Task: estimate the DFT (r2SCAN) result for TlCr₂ [I4/mmm, #139].
Answer: elastic-constant Debye temperature T_D 352.1 K

Task: estimate the DFT (PBEsol) result for InAlBSb3 [P3m1].
Answer: elastic-constant Debye temperature T_D 251.6 K

Task: estimate the DFT (r2SCAN) result for CuMgP [P4/nmm, #129].
Answer: elastic-constant Debye temperature T_D 453.4 K

Task: estimate the PET-OMat-S (machine-learned potential) result for Ni₅Fe₃ [P2/m, #10].
Answer: elastic-constant Debye temperature T_D 452.1 K

Task: estimate the GAM result for Sr₂BaLi₃P₃ [R32, #155].
Answer: elastic-constant Debye temperature T_D 303.6 K

Task: estimate the PET-OMAD-S (machine-learned potential) result for Al₆Zn₄AgMg [C2/m, #12].
Answer: elastic-constant Debye temperature T_D 316.6 K

Q: What does hybrid DFT (HSE06) give for HgLaPO [P4/nmm, #129]?
A: The elastic-constant Debye temperature T_D is 243.3 K.

Task: estimate the DFT (PBEsol) result for CuYOSe [P4/nmm, #129].
Answer: elastic-constant Debye temperature T_D 332.9 K

Q: What does PET-OMAD-S (machine-learned potential) give for thortveitite (Sc₂Si₂O₇) [C2/m, #12]?
A: The elastic-constant Debye temperature T_D is 669.6 K.

Q: What does DFT (PBEsol) give for CdPd₂Pt₂ [Immm, #71]?
A: The elastic-constant Debye temperature T_D is 269.6 K.

Task: estimate the hybrid DFT (HSE06) result for Ag₂P₂O₇ [C2/m, #12].
Answer: elastic-constant Debye temperature T_D 365.3 K

Q: What does DFT (PBEsol) give for Sn₃GaIn₂Zn₂Sr₂ [C2, #5]?
A: The elastic-constant Debye temperature T_D is 187.5 K.

Task: estimate the BEEF-vdW result for ScAgNa₂Cl₆ [R3̄, #148].
Answer: elastic-constant Debye temperature T_D 201.7 K

Q: What does SOGGA give for Al₄PAs₂Sb [R3m, #160]?
A: The elastic-constant Debye temperature T_D is 365.5 K.

Task: estimate the DFT (PBEsol) result for Ca₂BeSbBi [Cmc2₁, #36].
Answer: elastic-constant Debye temperature T_D 245.6 K

Task: estimate the DFT (PBEsol) result for Al₂RhIr [Cmme, #67].
Answer: elastic-constant Debye temperature T_D 370.3 K

Task: estimate the DFT (PBEsol) result for Cd4SnTe5 [Immm].
Answer: elastic-constant Debye temperature T_D 210.9 K

Task: estimate the DFT-LDA result for Sr₃OS₂ [P3̄m1, #164].
Answer: elastic-constant Debye temperature T_D 358.3 K

Q: What does DFT (PBEsol) give for GaMo₂C [R3m, #160]?
A: The elastic-constant Debye temperature T_D is 523.7 K.

Q: What does DFT (PBEsol) give for Y₂PTe [R3̄m, #166]?
A: The elastic-constant Debye temperature T_D is 336.6 K.

Q: What does DFT-LDA give for ordered Sb₂Te₀.₅Se₂.₅ [Cm, #8]?
A: The elastic-constant Debye temperature T_D is 232.2 K.

Q: What does DFT (PBEsol) give for Pt₃TiSc₂ [Immm, #71]?
A: The elastic-constant Debye temperature T_D is 282.6 K.

Q: What does MACE-MPA-0 (machine-learned potential) give for ZrSc₂Ba₃SO₈ [C2/m, #12]?
A: The elastic-constant Debye temperature T_D is 418.7 K.

Task: estimate the DFT (r2SCAN) result for MgSnPBi [I2₁2₁2₁, #24].
Answer: elastic-constant Debye temperature T_D 210.7 K

Q: What does PET-OMAD-S (machine-learned potential) give for Pt2Cu5Ag [I4/mmm]?
A: The elastic-constant Debye temperature T_D is 292.8 K.

Task: estimate the hybrid DFT (HSE06) result for Zr₄CO [P2/m, #10].
Answer: elastic-constant Debye temperature T_D 443.0 K

Q: What does DFT (PBEsol) give for MgTlBiCl6 [P312]?
A: The elastic-constant Debye temperature T_D is 138.7 K.

Task: estimate the hybrid DFT (HSE06) result for LaPtP [P-6m2].
Answer: elastic-constant Debye temperature T_D 292.1 K

Task: estimate the DFT (PBEsol) result for BaMgPH [P3m1].
Answer: elastic-constant Debye temperature T_D 329.9 K

Task: estimate the SevenNet-0 (machine-learned potential) result for Ga3In2P4Sb [Cm].
Answer: elastic-constant Debye temperature T_D 252.8 K

Q: What does DFT (PBEsol) give for Ca₂NaSbO [P4/mmm, #123]?
A: The elastic-constant Debye temperature T_D is 408.3 K.

Task: estimate the DFT (PBEsol) result for RuTi₅ [Cmmm, #65].
Answer: elastic-constant Debye temperature T_D 424.4 K